With PET-OMat-S (machine-learned potential), we obtain for Fe<sub>6</sub>PtAg (P4/mmm, No. 123) (remark: doubtful: it relaxed to a cell whose proportions differ from the given one's by over 8%) a mean atomic volume of 13.2 Å³/atom.
Calculations on Pb<sub>5</sub>Ge<sub>3</sub>Si<sub>2</sub> (Cm, No. 8) with DFT (PBE) yield a density of 6.769 g/cm3, a mean nearest-neighbour (NN) spacing of 2.659 Å, a lattice constant a of 14.84 Å, a unit cell dimension b of 4.499 Å, a c-axis lattice parameter of 11.00 Å and a conventional-cell β of 119.0 deg.
Calculations on Ba<sub>2</sub>TiSnO<sub>6</sub> (P4/mmm, No. 123) (biaxially strained by +2% in the (110) plane) with rigid-ion Morse (force field) yield an elastic strain energy of 7.743 meV/atom and a mean in-plane stress σ<sub>∥</sub> (positive = tensile) of 4.476 GPa.
With DFT-LDA, we obtain for RbCuPb<sub>2</sub>Cl<sub>6</sub> (P4/mmm, No. 123) a mean atomic volume of 31.0 Å³/atom.
Calculations on ScCd4 (I4/m) (-1% uniaxial strain along [001]) with DFT (PBEsol) yield a N(E<sub>F</sub>) of 0.526 states/eV per atom, an elastic strain energy of 0.602 meV/atom and a uniaxial stress σ (positive in tension) of -0.781 GPa.
With PET-OMAD-S+D3(BJ) (machine-learned potential), we obtain for SnSi7C8 (Pm) a bulk modulus K of 208 GPa.
Calculations on SrCaPb2O6 (I-42m) with DFT (PBEsol) yield a heat of formation of -1.77 eV per atom.
With PET-OMAD-S (machine-learned potential), we obtain for GaAl<sub>2</sub>N<sub>2</sub>P (P2<sub>1</sub>, No. 4) a mean atomic volume of 13.3 Å³/atom.
With DFT (PBE), we obtain for PtNi<sub>3</sub>Ge<sub>4</sub> (Pm, No. 6) (biaxially strained by +0.75% in the (100) plane) a near-Fermi-level density of states (DOS, window half-width ≈ 0.2 eV) of 0.331 states/eV per atom.
With DFT (PBEsol), we obtain for TaNbCo<sub>4</sub> (R-3m, No. 166) (spin-restricted) a near-Fermi-level density of states (DOS, window half-width ≈ 0.4 eV) of 1.480 states/eV per atom and a total energy with respect to the ferromagnetically initialised solution of 1.05 meV per Co atom.
Calculations on In<sub>2</sub>AsN (P-4m2, No. 115) (biaxially strained by -1% in the (001) plane) with r2SCAN meta-GGA yield an elastic strain energy of 1.513 meV/atom and a mean in-plane stress σ<sub>∥</sub> (positive = tensile) of -0.991 GPa.
Calculations on CuMnP (P-62m, No. 189) with MACE-MPA-0 (machine-learned potential) (remark: doubtful: it relaxed to a cell whose proportions differ from the given one's by over 8%) yield a bulk modulus K of 64 GPa.